Calculated properties

Within r2SCAN+rVV10, the BaBi₂Se₄ (0 0 1) surface (space group Cmcm, orthorhombic) (BaSe termination above Se, from the bulk band edges) is found to have an electron affinity (EA) of 3.80 eV. Within r2SCAN with HSE06 band edges, an In vacancy defect (VIn) in delafossite AgInO₂ (space group R3̄m, rhombohedral) (in equilibrium with the competing phases the host would decompose into) is found to have a formation energy ΔE_f with the Fermi level at the center of the bandgap of 5.11 eV.